Computed values

* Zr6CN5 [P4/mmm]: r²SCAN room-temperature resistivity 17.7 uOhm cm
* Mo2W2Nb3 [R-3m]: GGA-PBEsol room-temperature resistivity 5.0 uOhm cm
* Al7Cu [Pmmm], using the AgAl7 cell parameters: GGA-PBEsol room-temperature resistivity 5.8 uOhm cm
* NiLaGe [I41md]: GGA-PBEsol room-temperature resistivity 103.8 uOhm cm
* CoPtAl5 [Cm], on the lattice of CoNiAl5: GGA-PBEsol room-temperature resistivity 14.0 uOhm cm
* Ga2Zr3Ta [Fmm2]: GGA-PBEsol room-temperature resistivity 36.9 uOhm cm
* Ti3Ir2In3 [P-62m]: r²SCAN (remark: doubtful) room-temperature resistivity 59.0 uOhm cm
* HfSi [Cmcm], using the TiSi cell parameters: r²SCAN room-temperature resistivity 7.3 uOhm cm
* AuAgLaMg [R3m]: GGA-PBEsol room-temperature resistivity 20.7 uOhm cm
* CaAlLaGa [F-43m], on the lattice of CaMgLaGa: GGA-PBEsol room-temperature resistivity 48.0 uOhm cm
* Hf2ScN [Cmmm]: GGA-PBEsol room-temperature resistivity 23.6 uOhm cm
* CoGaSn [F-43m]: r²SCAN room-temperature resistivity 14.2 uOhm cm
* ZnAg5 [P4/mmm]: GGA-PBEsol room-temperature resistivity 3.1 uOhm cm
* CuHfSc2 [P4/mmm]: GGA-PBEsol room-temperature resistivity 35.8 uOhm cm
* CuTaGeSi [P4/nmm]: GGA-PBEsol room-temperature resistivity 46.6 uOhm cm
* NiCuW2 [P4/mmm]: r²SCAN room-temperature resistivity 20.7 uOhm cm